tetragonal MoPdZr$_2$ [P4/mmm, No. 123], same cell size and shape as Ta$_2$MoPd by HSE => electronic DOS in a window of about ±0.2 eV centered on the Fermi energy 0.482 states/eV per atom, mean Fermi velocity ⟨v$_F$⟩ 3.950 10⁵ m/s